SiOCH, modeled as methylated amorphous SiO2 with 2.8 Si-CH3 and 1.4 OH per nm², reaction O-[C3H9Si]* + Ru(EtCp)2 → O-Ru(EtCp)* + [C3H9Si]EtCp (Ru(EtCp)2 = bis(ethylcyclopentadienyl)ruthenium) at a full inhibitor layer of (dimethylamino)trimethylsilane (bound by SiMe3(NMe2) + H* → SiC3H9* + C2H7N; 0.7 per nm²), 1.45 nm² cell, gas at 10 Pa by transition-state theory on optB88-vdW//r²SCAN+rVV10 (remark: not checked against measurements; a higher saddle may lie on the way; from a constrained structure, not a true saddle; one patch of a glass that a learned potential made; the slab may have a lower form; with estimated vibrations) → log10 of the first-order rate constant for reaction of the adsorbed species, in s⁻¹, at 250 °C -22.0
β-phase Si3N4(0001) covered by 6.0 OH and 6.0 NH per nm², reaction Hacac → acac* + H* (by O-H scission, opening one of the surface's Si-N bonds; Hacac = acetylacetone (enol)), 1.50 nm² cell, gas at 10 Pa by transition-state theory on rev-vdW-DF2//r²SCAN+rVV10 (remark: this method missed its lab check on sticking probabilities; the slab has a lower form; with estimated vibrations) → log10 of the first-order rate constant for reaction of the adsorbed species, in s⁻¹, at 250 °C -7.5
bare Ru(0001) surface, reaction MoO2Cl2 → MoO2Cl* + Cl* at a full inhibitor layer of ethanol (bound by EtOH → C2H5O* + ½ H2; 5.7 per nm²), 1.57 nm² cell, gas at 10 Pa by transition-state theory on optB88-vdW//r²SCAN+rVV10 (remark: not checked against measurements; from a constrained structure, not a true saddle; the adsorbed precursor is ionized, so this holds only at about one per cell; the inhibitors move aside, over an unknown barrier; the top may be a constrained point on the way into the layer; with estimated vibrations) → log10 of the first-order rate constant for reaction of the adsorbed species, in s⁻¹, at 400 °C 6.4
bare W(110), reaction [C5H4N]* + Hf(OtBu)4 → OtBu* + [C5H4N]Hf(OtBu)3* (Hf(OtBu)4 = tetrakis(tert-butoxo)hafnium) at a full inhibitor layer of pyridine (bound by pyridine → C5H4N* + ½ H2; 4.7 per nm²), 1.48 nm² cell, gas at 10 Pa by transition-state theory on optB88-vdW//r²SCAN+rVV10 (remark: not checked against measurements; from a constrained structure, not a true saddle; with estimated vibrations) → log10 of the first-order rate constant for reaction of the adsorbed species, in s⁻¹, at 250 °C -69.7
a-Al2O3 with an OH site density of 7.2 sites/nm², reaction Mo(cht)(CO)3 → Mo(cht)(CO)2* + CO (Mo(cht)(CO)3 = tricarbonyl(cycloheptatriene)molybdenum) at a full inhibitor layer of acetylacetone (enol) (bound by Hacac + OH* → C5H7O2* + H2O; 3.6 per nm²), 1.11 nm² cell, gas at 10 Pa by transition-state theory on optB88-vdW//r²SCAN+rVV10 (remark: not checked against measurements; a surface atom is drawn up, over an unknown barrier; an unconfirmed saddle; one patch of a glass that a learned potential made; the slab has a lower form; with estimated vibrations) → log10 of the first-order rate constant for reaction of the adsorbed species, in s⁻¹, at 250 °C -12.7